Neutral tin on the germanium site in ordered Si0.5Ge0.125Sn0.375 (#8) (32 atoms per supercell) was studied in DFT-PBE, where its average nearest-neighbor outward relaxation at the defect site equals 0.140 angstrom and its maximum atomic displacement in the host lattice equals 0.143 angstrom.
A neutral Pt vacancy (site 2 of 3) in Pt3TeSe5 (P3m1) (36-atom cell) was studied in PBE+D3(BJ), where its average nearest-neighbor outward relaxation at the defect site equals 0.080 angstrom and its maximum atomic displacement in the host lattice equals 0.167 angstrom.
Within DFT-PBEsol, a neutral selenium monovacancy in hexagonal cadmium selenide (36 atoms per supercell) is found to have an average nearest-neighbor outward relaxation at the defect site of -0.310 angstrom and a maximum atomic displacement in the host lattice of 0.748 angstrom.
Within DFT-PBE, a neutral Si vacancy (site 2 of 3) in Ge5Si3 (P3m1) (32-atom cell) is found to have an average nearest-neighbor outward relaxation at the defect site of -0.118 angstrom and a maximum atomic displacement in the host lattice of 0.509 angstrom.
Within DFT-PBE, neutral magnesium on the silicon site (site 2 of 2) in ordered MgSn0.25Si0.75N2 (#5) (32 atoms per supercell) is found to have an average nearest-neighbor outward relaxation at the defect site of 0.275 angstrom and a maximum atomic displacement in the host lattice of 0.313 angstrom.
Within DFT-PBEsol, a neutral nitrogen monovacancy (next to 6 Hf) in ordered Hf0.8Ti0.2N (#139) (50 atoms per supercell) is found to have an average nearest-neighbor outward relaxation at the defect site of 0.031 angstrom and a maximum atomic displacement in the host lattice of 0.050 angstrom.
Within rVV10, a neutral sulfur monovacancy (next to 3 Cr) in MoCrS4 (#187) (24 atoms per supercell) (remark: doubtful) is found to have an average nearest-neighbor outward relaxation at the defect site of 0.155 angstrom and a maximum atomic displacement in the host lattice of 0.290 angstrom.
A neutral C vacancy in SnC (I-4m2) (under -1.5% of biaxial strain in the (001) plane, 32-atom cell) was studied in DFT-PBEsol, where its average nearest-neighbor outward relaxation at the defect site equals -0.093 angstrom and its maximum atomic displacement in the host lattice equals 0.241 angstrom.
A neutral tungsten monovacancy in tungsten trisulfide (WS3) (#74) (32 atoms per supercell) was studied in DFT-PBEsol, where its average nearest-neighbor outward relaxation at the defect site equals 0.089 angstrom and its maximum atomic displacement in the host lattice equals 0.279 angstrom.
Within DFT-PBEsol, a neutral zinc monovacancy in L21 AuAgZn2 (32 atoms per supercell) is found to have an average nearest-neighbor outward relaxation at the defect site of -0.084 angstrom and a maximum atomic displacement in the host lattice of 0.172 angstrom.
Neutral tellurium on the selenium site in ordered W0.5Mo0.5SeTe (#187) (24 atoms per supercell) was studied in rev-vdW-DF2, where its average nearest-neighbor outward relaxation at the defect site equals 0.050 angstrom and its maximum atomic displacement in the host lattice equals 0.051 angstrom.
Neutral sodium on the antimony site (site 2 of 2) in NaSb (#14) (32 atoms per supercell) was studied in DFT-r2SCAN, where its average nearest-neighbor outward relaxation at the defect site equals 0.170 angstrom and its maximum atomic displacement in the host lattice equals 0.500 angstrom.
Within DFT-r2SCAN, a neutral germanium monovacancy in zinc-blende Si0.5Ge0.5 (#216) (54 atoms per supercell) is found to have an average nearest-neighbor outward relaxation at the defect site of -0.165 angstrom and a maximum atomic displacement in the host lattice of 0.165 angstrom.
Within DFT-PBEsol, a neutral O vacancy (next to 1 Ga, 2 In and 1 Zn) in InGaZnO4 (Imma) (28-atom cell) is found to have an average nearest-neighbor outward relaxation at the defect site of -0.072 angstrom and a maximum atomic displacement in the host lattice of 0.179 angstrom.
A neutral Mg vacancy in MgZnO2 (Pmc21) (32-atom cell) was studied in DFT-PBE, where its average nearest-neighbor outward relaxation at the defect site equals 0.254 angstrom and its maximum atomic displacement in the host lattice equals 0.398 angstrom.
A neutral oxygen monovacancy (4-fold site) in Zr3SiO8 (#215) (48 atoms per supercell) was studied in DFT-r2SCAN, where its average nearest-neighbor outward relaxation at the defect site equals -0.170 angstrom and its maximum atomic displacement in the host lattice equals 0.170 angstrom.
Within DFT-PBE, a neutral aluminum monovacancy in 2H-aluminum nitride (36 atoms per supercell) is found to have an average nearest-neighbor outward relaxation at the defect site of 0.201 angstrom and a maximum atomic displacement in the host lattice of 0.222 angstrom.
Within DFT-PBE, neutral germanium on the tin site in ordered Si0.5Ge0.25Sn0.25 (#25) (in-plane biaxial strain of -2.4%, (001)-oriented ({001} in the tetragonal setting), supercell size 32 atoms) is found to have an average nearest-neighbor outward relaxation at the defect site of -0.134 angstrom and a maximum atomic displacement in the host lattice of 0.137 angstrom.
Neutral sulfur on the tungsten site in NbW2MoS8 (#187) (36 atoms per supercell) was studied in r2SCAN+rVV10, where its average nearest-neighbor outward relaxation at the defect site equals 0.095 angstrom and its maximum atomic displacement in the host lattice equals 0.184 angstrom.
A neutral gallium monovacancy in ordered Ga0.5Al0.5P (#115) (32 atoms per supercell) was studied in DFT-PBEsol, where its average nearest-neighbor outward relaxation at the defect site equals -0.113 angstrom and its maximum atomic displacement in the host lattice equals 0.114 angstrom.
Within DFT-PBE, a neutral Nb vacancy in ZrNb2TaSi8 (C222) (36-atom cell) is found to have an average nearest-neighbor outward relaxation at the defect site of -0.039 angstrom and a maximum atomic displacement in the host lattice of 0.195 angstrom.
Within DFT-PBEsol, neutral arsenic on the phosphorus site in In4AlGaP4As2 (#3) (24 atoms per supercell) is found to have an average nearest-neighbor outward relaxation at the defect site of 0.059 angstrom and a maximum atomic displacement in the host lattice of 0.061 angstrom.
Within DFT-PBE, a neutral Hg vacancy in CdHgSSe (P3m1) (36-atom cell) is found to have an average nearest-neighbor outward relaxation at the defect site of -0.214 angstrom and a maximum atomic displacement in the host lattice of 0.270 angstrom.
A neutral tungsten monovacancy in tungsten diphosphide (WP2) (#12) (36 atoms per supercell) was studied in DFT-r2SCAN, where its average nearest-neighbor outward relaxation at the defect site equals -0.040 angstrom and its maximum atomic displacement in the host lattice equals 0.176 angstrom.
Within DFT-PBE, a neutral N vacancy (next to 6 Mo) in WMo3N4 (P-6m2) (32-atom cell) is found to have an average nearest-neighbor outward relaxation at the defect site of -0.008 angstrom and a maximum atomic displacement in the host lattice of 0.066 angstrom.
Neutral arsenic on the zinc site in Zn4ZrP2As2 (#123) (36 atoms per supercell) was studied in DFT-PBE, where its average nearest-neighbor outward relaxation at the defect site equals 0.071 angstrom and its maximum atomic displacement in the host lattice equals 0.200 angstrom.
Within DFT-PBEsol, a neutral C vacancy (next to 6 Zr) in HfZr3C4 (P4/mmm) (32-atom cell) is found to have an average nearest-neighbor outward relaxation at the defect site of 0.068 angstrom and a maximum atomic displacement in the host lattice of 0.077 angstrom.
Within DFT-PBEsol, a neutral Al vacancy in AlGaF6 (P4/mmm) (32-atom cell) is found to have an average nearest-neighbor outward relaxation at the defect site of 0.006 angstrom and a maximum atomic displacement in the host lattice of 0.061 angstrom.
A neutral nitrogen monovacancy (site 3 of 8) in ordered Ge0.5Si2.5N4 (#6) (28 atoms per supercell) was studied in DFT-PBE, where its average nearest-neighbor outward relaxation at the defect site equals -0.097 angstrom and its maximum atomic displacement in the host lattice equals 0.200 angstrom.
Within DFT-PBE, a neutral aluminum monovacancy (next to 4 As) in ordered AlAs0.5Sb0.5 (#115) (32 atoms per supercell) is found to have an average nearest-neighbor outward relaxation at the defect site of -0.054 angstrom and a maximum atomic displacement in the host lattice of 0.086 angstrom.
A neutral barium monovacancy (next to 4 Al, 8 Ba and 3 Sb) in Ba2AlSb (#38) (32 atoms per supercell) was studied in DFT-PBE, where its average nearest-neighbor outward relaxation at the defect site equals -0.008 angstrom and its maximum atomic displacement in the host lattice equals 0.189 angstrom.
Neutral cobalt on the vanadium site in cobalt metavanadate (CoV2O6) (#12) (27 atoms per supercell) was studied in DFT-PBEsol, where its average nearest-neighbor outward relaxation at the defect site equals 0.032 angstrom and its maximum atomic displacement in the host lattice equals 0.189 angstrom.